DFT results

compound	case	theory	remark	result
an O vacancy with added NH near the interface of orthorhombic Hf0.5Zr0.5O2(100) on amorphous Al2O3	0.0 Å into the amorphous Al2O3 from interface 1	r2SCAN	one site in one model; a metastable level in HSE06; the passivant doesn't stay bonded at the defect; the same calculation in HSE06 missed its lab check	Fermi energy, from the orthorhombic Hf$_{0.5}$Zr$_{0.5}$O$_2$ VBM, at which charge states +2 and +1 are equally stable 1.11 eV; Fermi energy, from the orthorhombic Hf$_{0.5}$Zr$_{0.5}$O$_2$ VBM, at which charge states +1 and 0 are equally stable 1.16 eV
H interstitial near the o-Hf$_{0.5}$Zr$_{0.5}$O$_2$(100)/a-SiO$_2$ interface	2.3 Å into the orthorhombic Hf0.5Zr0.5O2 from interface 1, bonded to 1 O at charge +1, bonded to 1 Si at charge -1	HSE06	one site in one model; its depth differs with its charge; this method missed its lab check	Fermi energy, from the orthorhombic Hf$_{0.5}$Zr$_{0.5}$O$_2$ VBM, at which charge states +1 and -1 are equally stable 3.49 eV; thermodynamic (+1/-1) charge-state transition level below the CB minimum of orthorhombic-phase Hf$_{0.5}$Zr$_{0.5}$O$_2$ 2.07 eV; thermodynamic transition level ε(+1/-1) relative to the valence band maximum of amorphous SiO$_2$ 4.09 eV; E$_{CBM}$(a-SiO$_2$) − ε(+1/-1) 3.38 eV